* MgLaYO4 [I4mm]: PBE computed VBM–CBM gap 2.8 eV
* CaFCl [P63/mmc]: PBE directional harmonic mean hole mass ⟨1/m_h*⟩⁻¹ 1.397 m0